Calculated properties

formula  symmetry  system  functional  remark  result
a-Si3N4 with 4.3 NH2/nm² and 4.3 NH/nm²  -  reaction N-H* + MoO2Cl2 → N-MoO2Cl* + HCl at a full inhibitor layer of benzoic acid (bound by PhCOOH + NH2* → C7H5O2* + NH3; 4.3 per nm²), less one molecule per cell,, in-plane cell area 1.16 nm², pressure of the gas 10 Pa  transition-state theory on r2SCAN+rVV10  not checked against measurements; an unconfirmed saddle; its edge-sharing tetrahedra may be unusually reactive; one patch of a glass that a learned potential made; the slab has a lower form; with estimated vibrations  log10 of the site-normalized net reaction rate in s⁻¹ at 250 °C, with competing channels neglected -5.3; log10 of the site-normalized net reaction rate in s⁻¹ at 400 °C, with competing channels neglected -4.3; log10 of the site-normalized net reaction rate in s⁻¹ at 550 °C, with competing channels neglected -3.6
isolated Ru⁰–In⁰ atom pair  -  collision: head-on, energy: CM frame, electronic state: lowest found  scalar-relativistic CCSD(T)  not checked against measurements; less sure, as one determinant describes the pair poorly  apsis of the collision at 10 eV 1.712 Å; apsis of the collision at 30 eV 1.484 Å
an isolated pair of neutral Al and K atoms  -  lowest electronic state found, head-on collision, by centre-of-mass energy  scalar-relativistic Hartree-Fock  not checked against measurements  apsis of the collision at 1 eV 2.449 Å; apsis of the collision at 3 eV 2.060 Å; apsis of the collision at 10 eV 1.610 Å; apsis of the collision at 30 eV 1.274 Å; apsis of the collision at 100 eV 0.945 Å; apsis of the collision at 300 eV 0.645 Å
a-HfO2 with a surface OH coverage of 6.7 per nm²  -  inhibitor layer of HCOOH (bound by HCOOH + OH* → CHO2* + H2O), simulation cell cross-section 1.19 nm²  rev-vdW-DF2//r2SCAN+rVV10  r2SCAN+rVV10 missed its lab check on layers' densities and losses; one patch of a glass that a learned potential made  full-layer coverage, until sites run out or further molecules gain over 1.0 eV less than the first 6.7 molecules per nm²
CO-covered Si-terminated C54-TiSi2(111)  -  cell cross-section 1.36 nm^2  rev-vdW-DF2  not checked against measurements  average adsorption energy per adsorbate at a coverage of 0.7 nm⁻² (negative if bound) -1.33 eV; average adsorption energy per adsorbate at a coverage of 2.2 nm⁻² (negative if bound) -1.28 eV; average adsorption energy per adsorbate at a coverage of 4.4 nm⁻² (negative if bound) -1.19 eV; average adsorption energy per adsorbate at a coverage of 6.6 nm⁻² (negative if bound) -0.98 eV
In-Ga-Zn oxide (amorphous, 10:1:1 metal atomic ratio)  -  In atom (bonded to 5 O; to 6 O without the defect; 2.63 Å from the defect) at an O vacancy (charge +2; the missing O was bonded to 3 In and 1 Zn; nearest metals In at 2.5 Å, In at 2.5 Å, In at 2.6 Å, Zn at 2.7 Å and In at 3.3 Å)  LAK on r2SCAN geometries  such values missed their lab check, which had only other elements; a learned potential made the glass  ¹¹⁵In quadrupole coupling C_Q (eQV_zz/h) 261 MHz
tetragonal Nb4N3  I4/mmm, no. 139  vacancy-mediated Cu diffusion, Nb-site species + V_Nb pair, chemical-potential range cut off by elemental precipitation or spontaneous vacancies, stability against other compounds not imposed  RPBE on r2SCAN geometries  the same calculation in r2SCAN missed its lab check; diffusion in real samples may be far faster  activation energy of diffusion with equilibrium vacancies, Nb-rich 4.45 eV; activation energy of diffusion with equilibrium vacancies, N-rich 3.07 eV
unsupported 2-cation-layer ZrO2 (-111) slab cleaved from the monoclinic P21/c phase  -  4 O replaced by 2 F apiece on each surface per 44 Å² cell  HSE06 on r2SCAN+rVV10 geometries  not checked against measurements; it may have no barrier to the lower form; only metastable; the k-mesh can miss a band edge  IE (higher-E_vac face) 10.65 eV; ionization energy (IE) on the side with the lower vacuum energy 10.57 eV; higher-vacuum-level-side electron affinity 4.43 eV; electron affinity of the surface with the lower vacuum level 4.35 eV; theoretical bandgap (counting any surface states) 6.21 eV